Simulation summary

[r2SCAN meta-GGA] Zr impurity at the Σ5 (310)[001] symmetric tilt grain boundary in face-centered cubic Cu, substitutional at a Cu site 2.1 Å from the GB plane, one solute per 0.81 nm² (remark: this method missed its lab check): segregation energy relative to a substitutional site in bulk Cu (negative = favorable segregation) = -0.48 eV
[DFT (PBEsol)] Hf at the Cu(111)/TiN(111) coincidence interface with N-terminated TiN, A = 0.66 nm² per solute, coincidence lattice of 4:3 surface meshes, azimuthal rotation 30°, TiN strained by -2.4% and -2.4% (remark: not checked against measurements; an idealized interface, with no sites tried inside the TiN; the two sides sheared, so it depends on the coverage): segregation energy at the preferred site with respect to the substitutional position in bulk Cu (negative = exothermic) = -2.75 eV